Computed values

At the PBE+D3(BJ) level, GaB3N2P2 (Cm) (-1% biaxial strain in the (001) plane) shows a longest distance from B to its first shell of neighbours of 1.653 Å and a strain normal to the (001) plane of 0.507 %. According to PBEsol+D3(BJ), BeGeCTe (I212121) (-2.4% uniaxial strain along [100]) has a calculated band gap of 0.00 eV.